Calculated properties

HZO (Pc), lanthanum–vacancy defect pair (La_Zr–V_O), on the O site with 1 Hf + 2 Zr neighbours at a mean 2.11 Å, net spin 0 μB at charge +1 and 1 μB at charge 0; HISS (remark: such barriers missed their lab check, and real ones can be far lower); classical electron capture barrier at charge +1 from the configuration coordinate diagram 0.11 eV; Marcus barrier for electron capture in charge state +1 0.11 eV